Computed values

Task: estimate the PBE0-D3(BJ)/SMD//B3LYP-D4 result for the aqueous cleavage of the Ga-As bond of GaCl2(H2O)-AsH2 (a cluster model of GaAs) by water (3 further explicit waters, in pure water, hydrolysis) (remark: this method missed its lab check; includes the metal's uptake of water; the metal may hold too few waters).
Answer: free energy of the pre-reaction complex with respect to the isolated reactants at 25 °C -10.5 kJ mol⁻¹, ΔG‡ of the first step (H transfer) measured from the separated reactants at 25 °C 47.6 kJ mol⁻¹, Gibbs free energy of the intermediate (bond intact, no new ligand other than water on the metal) relative to the separated reactants at 25 °C 30.2 kJ mol⁻¹, Gibbs energy of the Ga–As cleavage transition state (TS2) at 25 °C measured from the reactants at infinite separation 50.1 kJ mol⁻¹ and Gibbs free energy of the product complex relative to the separated reactants at 25 °C 6.0 kJ mol⁻¹

Task: estimate the LC-ωPBE-D3(BJ)/SMD//B3LYP-D4 result for the reaction of the F⁻ anion with GeH(SiH3)(OH)–SiH3 (model compound for SiGe) that cleaves the Ge–Si linkage in water (3 further explicit waters, etchant at 1 mol/L, direct path with no adduct) (remark: this method missed its lab check).
Answer: free energy of the pre-reaction complex with respect to the isolated reactants at 25 °C 27.5 kJ mol⁻¹, ΔG of the intermediate vs. separated reactants (bond broken, new group bound to the center, 25 °C) 149.4 kJ mol⁻¹, Gibbs energy ΔG of transition state 2 (transfer of hydrogen) relative to the infinitely separated reactants at 25 °C 152.7 kJ mol⁻¹ and Gibbs free energy of the product complex relative to the separated reactants at 25 °C 40.1 kJ mol⁻¹

Task: estimate the r2SCAN-D4/SMD//B3LYP-D4 result for H3PO4-mediated Si–O bond hydrolysis in SiF3–OSi(OH)3 (SiO2 cluster model) in water (3 further explicit waters, etchant at 1 mol/L, associative path) (remark: this method missed its lab check).
Answer: free energy of the pre-reaction complex with respect to the isolated reactants at 25 °C 3.4 kJ mol⁻¹, Gibbs free energy of the first intermediate (adduct) relative to the separated reactants at 25 °C 4.4 kJ mol⁻¹, Gibbs energy at 25 °C of the second transition state, where the silicon–oxygen bond forms, referenced to infinitely separated reactants 30.3 kJ mol⁻¹, ΔG(IM2) relative to isolated reactants (adduct, T = 25 °C) 16.7 kJ mol⁻¹, Int3 adduct free energy vs. free reactants (25 °C) 25.2 kJ mol⁻¹ and free energy of the Si–O bond-breaking transition state TS4 relative to the isolated reactants at 25 °C 35.7 kJ mol⁻¹

Q: What does ωB97M-V/C-PCM//B3LYP-D4 give for the aqueous cleavage of the Si-Si bond of SiF-Si at a corner of a ten-atom cage cut from silicon and capped with H, as on a (111) face (a cluster model of silicon) by F⁻ (3 further explicit waters, etchant at 1 mol/L, associative path) (remark: this method missed its lab check)?
A: The free energy of the pre-reaction complex with respect to the isolated reactants at 25 °C is 44.5 kJ mol⁻¹, the Gibbs free energy of the first intermediate (adduct) relative to the separated reactants at 25 °C is 21.0 kJ mol⁻¹, the second-intermediate free energy referenced to the free reactants (bond broken, entering group bonded to the centre, 25 °C) is 53.5 kJ mol⁻¹, the G_rel of intermediate 3 (bond cleaved, new substituent on the central atom, 25 °C, zero at isolated reactants) is 51.8 kJ mol⁻¹, the TS4 Gibbs energy ΔG referenced to the separate reactants at 25 °C (transfer of hydrogen) is 52.9 kJ mol⁻¹ and the Gibbs free energy of the product complex relative to the separated reactants at 25 °C is -77.9 kJ mol⁻¹.

Q: What does PBE0-D3(BJ)/SMD//B3LYP-D4 give for HF2⁻-mediated Sn–O bond scission in the SnO2 model cluster Sn(OH)3-OSn(OH)3 in water (3 further explicit waters, etchant at 1 mol/L, a path on which the metal first binds the new group) (remark: this method missed its lab check; includes the metal's uptake of water; the metal may hold too few waters; forms with a further bridge, which can be much lower, were left out)?
A: The free energy of the pre-reaction complex with respect to the isolated reactants at 25 °C is -41.3 kJ mol⁻¹, the G_rel of the Sn–F bond-forming, H-transfer transition state TS1 (25 °C, zero at separated reactants) is -28.3 kJ mol⁻¹, the Gibbs free energy of the first intermediate (bond intact, new non-water ligand on the metal) relative to the separated reactants at 25 °C is -72.0 kJ mol⁻¹, the free energy of the second transition state (Sn–F bond formation and hydrogen transfer) with respect to the isolated reactants at 25 °C is -41.3 kJ mol⁻¹, the relative Gibbs energy ΔG of INT2 (bond uncleaved, incoming non-water group bound to the metal, 25 °C, separated reactants as zero) is -103.0 kJ mol⁻¹ and the Gibbs free energy of TS3 (Sn-O bond cleavage) relative to the separated reactants at 25 °C is -60.4 kJ mol⁻¹.

Task: estimate the ωB97M-V/SMD//B3LYP-D4 result for Ge–H bond oxidation in Ge(GeH3)2(OH)-H (Ge cluster model) by aqueous HO2⁻ (3 further explicit waters, etchant at 1 mol/L, one-step oxidation) (remark: this method missed its lab check).
Answer: free energy of the pre-reaction complex with respect to the isolated reactants at 25 °C 15.0 kJ mol⁻¹ and Gibbs free energy of the product complex relative to the separated reactants at 25 °C -361.9 kJ mol⁻¹

Q: What does r2SCAN-D4/SMD//B3LYP-D4 give for the oxidation of the Ge–Sn bond in the GeSn cluster model GeH3-SnH3 by HO2⁻ in water (3 further explicit waters, etchant at 1 mol/L, one-step oxidation) (remark: this method missed its lab check)?
A: The free energy of the pre-reaction complex with respect to the isolated reactants at 25 °C is 20.0 kJ mol⁻¹, the Gibbs energy of the transition state relative to the separated reactants (Ge-O forms, Sn-O forms, Ge-Sn breaks, O-O breaks and H transfer, 25 °C) is 65.6 kJ/mol and the Gibbs free energy of the product complex relative to the separated reactants at 25 °C is -321.2 kJ mol⁻¹.

Task: estimate the LC-ωPBE-D3(BJ)/SMD//B3LYP-D4 result for the aqueous cleavage of the Si-O bond of Si(OH)2F-OSiH3 (a cluster model of SiO2) by water (helped by acetic acid) (3 further explicit waters, etchant at 1 mol/L, associative path) (remark: this method missed its lab check).
Answer: free energy of the pre-reaction complex with respect to the isolated reactants at 25 °C 9.5 kJ mol⁻¹, G_rel of the 1st TS (forming Si–O bond, 25 °C, zero at separated reactants) 40.8 kJ mol⁻¹, Gibbs free energy of the first intermediate (adduct) relative to the separated reactants at 25 °C 33.5 kJ mol⁻¹, G(TS2, 2 H transfers) − G(separated reactants) at 25 °C 47.5 kJ mol⁻¹, ΔG(IM2) relative to isolated reactants (adduct, T = 25 °C) 47.2 kJ mol⁻¹ and Int3 adduct free energy vs. free reactants (25 °C) 51.7 kJ mol⁻¹

Q: What does LC-ωPBE-D3(BJ)/SMD//B3LYP-D4 give for the aqueous cleavage of the Si-O bond of SiF3-OSi(OSiH3)3 (a cluster model of SiO2) by HF2⁻ (3 further explicit waters, etchant at 1 mol/L, associative path) (remark: this method missed its lab check)?
A: The free energy of the pre-reaction complex with respect to the isolated reactants at 25 °C is 30.6 kJ mol⁻¹, the Gibbs free energy of the first intermediate (adduct) relative to the separated reactants at 25 °C is -21.7 kJ mol⁻¹, the free energy of the second transition state (Si–F bond formation and hydrogen transfer) with respect to the isolated reactants at 25 °C is -3.4 kJ mol⁻¹, the ΔG(IM2) relative to isolated reactants (adduct, T = 25 °C) is -27.3 kJ mol⁻¹, the Int3 adduct free energy vs. free reactants (25 °C) is -37.9 kJ mol⁻¹ and the Gibbs free energy of the product complex relative to the separated reactants at 25 °C is -43.2 kJ mol⁻¹.

Q: What does LC-ωPBE-D3(BJ)/SMD//B3LYP-D4 give for the aqueous cleavage of the Si-N bond of SiF3-NHSiH3 (a cluster model of silicon nitride) by F⁻ (no further explicit waters, etchant at 1 mol/L, associative path) (remark: this method missed its lab check; with so few waters the separated reactants lie too high, so the etchant seems too reactive)?
A: The free energy of the pre-reaction complex with respect to the isolated reactants at 25 °C is -19.3 kJ mol⁻¹, the G_rel of the 1st TS (forming Si–F bond, 25 °C, zero at separated reactants) is -3.5 kJ mol⁻¹, the ΔG(INT) vs. separated reactants (adduct, 25 °C) is -108.6 kJ mol⁻¹ and the Gibbs free energy of the product complex relative to the separated reactants at 25 °C is 125.3 kJ mol⁻¹.

Task: estimate the PBE0-D3(BJ)/SMD//B3LYP-D4 result for the aqueous cleavage of the Ga-P bond of GaCl2(H2O)-PH2 (a cluster model of GaP) by OH⁻ (3 further explicit waters, etchant at 1 mol/L, hydrolysis) (remark: this method missed its lab check; includes the metal's uptake of water; the metal may hold too few waters).
Answer: free energy of the pre-reaction complex with respect to the isolated reactants at 25 °C -64.0 kJ mol⁻¹, ΔGTS vs. isolated reactants (Ga–O formation + Ga–P scission + H transfer, T = 25 °C) 44.0 kJ mol⁻¹ and Gibbs free energy of the product complex relative to the separated reactants at 25 °C -59.8 kJ mol⁻¹

Task: estimate the PBE0-D3(BJ)/SMD//B3LYP-D4 result for the oxidation by aqueous H2O2 of the Si–Si bond in silicon modeled as a SiH2(OH)–SiH3 cluster (3 further explicit waters, etchant at 1 mol/L, multistep oxidation) (remark: this method missed its lab check).
Answer: free energy of the pre-reaction complex with respect to the isolated reactants at 25 °C 18.0 kJ mol⁻¹, G(TS1) − ΣG(isolated reactants) at 25 °C (Si–O bond formation and 2 H transfers) 68.9 kJ mol⁻¹, Gibbs free energy of the first intermediate (adduct) relative to the separated reactants at 25 °C 67.1 kJ mol⁻¹, G(TS2, 2 H transfers) − G(separated reactants) at 25 °C 67.9 kJ mol⁻¹, ΔG(IM2) relative to isolated reactants (adduct, T = 25 °C) 39.5 kJ mol⁻¹ and Gibbs energy of the third transition state relative to the separated reactants (Si-O forms, Si-Si breaks, O-O breaks and H transfer, 25 °C) 74.0 kJ/mol

Q: What does PBE0-D3(BJ)/SMD//B3LYP-D4 give for the aqueous cleavage of the Si-O bond of Si(OH)-O at a bridgehead of the cage Si(OSiH2O)3SiH (a cluster model of SiO2) by HF with H3O⁺ (3 further explicit waters, etchant at 1 mol/L, its parts already together, associative path) (remark: this method missed its lab check)?
A: The free energy of the pre-reaction complex with respect to the isolated reactants at 25 °C is 29.8 kJ mol⁻¹, the G_rel of the Si–F bond-forming, H-transfer transition state TS1 (25 °C, zero at separated reactants) is 74.3 kJ mol⁻¹, the ΔG(INT) vs. separated reactants (adduct, 25 °C) is 56.6 kJ mol⁻¹, the relative Gibbs energy of TS2 (Si-O cleavage and H transfer, 25 °C, separated reactants = 0) is 56.0 kJ mol⁻¹ and the Gibbs free energy of the product complex relative to the separated reactants at 25 °C is 4.3 kJ mol⁻¹.

Task: estimate the ωB97M-V/C-PCM//B3LYP-D4 result for the attack of HCl(aq) that breaks the Si–N bond of Si(NHSiH3)2F-NHSiH3 (a cluster representing silicon nitride) (3 further explicit waters, etchant at 1 mol/L, its parts already together, associative path) (remark: this method missed its lab check).
Answer: free energy of the pre-reaction complex with respect to the isolated reactants at 25 °C 34.8 kJ mol⁻¹, G_rel of the 1st TS (forming Si–Cl bond, 25 °C, zero at separated reactants) 32.8 kJ mol⁻¹, ΔG(INT) vs. separated reactants (adduct, 25 °C) 26.0 kJ mol⁻¹, Gibbs energy of the Si–N cleavage transition state (TS2) at 25 °C measured from the reactants at infinite separation 47.7 kJ mol⁻¹ and Gibbs free energy of the product complex relative to the separated reactants at 25 °C 0.5 kJ mol⁻¹

Q: What does ωB97M-V/SMD//B3LYP-D4 give for the oxidation by aqueous H2O2 of the Si–Si bond in silicon modeled as a SiH2F–SiH3 cluster (3 further explicit waters, etchant at 1 mol/L, multistep oxidation) (remark: this method missed its lab check)?
A: The free energy of the pre-reaction complex with respect to the isolated reactants at 25 °C is 22.9 kJ mol⁻¹, the G(TS1) − ΣG(isolated reactants) at 25 °C (Si–O bond formation and 2 H transfers) is 50.2 kJ mol⁻¹, the ΔG(INT) vs. separated reactants (adduct, 25 °C) is 40.7 kJ mol⁻¹, the Gibbs energy of the second transition state relative to the separated reactants (2 Si-O bonds form, Si-Si breaks, O-O breaks and 2 H transfers, 25 °C) is 92.5 kJ/mol and the Gibbs free energy of the product complex relative to the separated reactants at 25 °C is -510.8 kJ mol⁻¹.

Q: What does PBE0-D3(BJ)/SMD//B3LYP-D4 give for Si(GeH3)2(OH)–GeH3 + H2O (aqueous Si–Ge cleavage, SiGe cluster model) (3 further explicit waters, in pure water, associative path) (remark: this method missed its lab check)?
A: The free energy of the pre-reaction complex with respect to the isolated reactants at 25 °C is 7.3 kJ mol⁻¹, the Gibbs free energy of the first intermediate (adduct) relative to the separated reactants at 25 °C is 78.7 kJ mol⁻¹, the Gibbs energy ΔG of transition state 2 (transfer of hydrogen) relative to the infinitely separated reactants at 25 °C is 89.6 kJ mol⁻¹, the ΔG(IM2) relative to isolated reactants (adduct, T = 25 °C) is 88.9 kJ mol⁻¹, the Gibbs free energy change from the isolated reactants to the third transition state (coupled Si-Ge cleavage and H transfer) at 25 °C is 89.1 kJ mol⁻¹ and the G_rel of intermediate 3 (bond cleaved, new substituent on the central atom, 25 °C, zero at isolated reactants) is 69.9 kJ mol⁻¹.